Calculated properties

Task: estimate the SevenNet-0 (machine-learned potential) result for Co2NiCu in Pmm2, No. 25.
Answer: B_0 186 GPa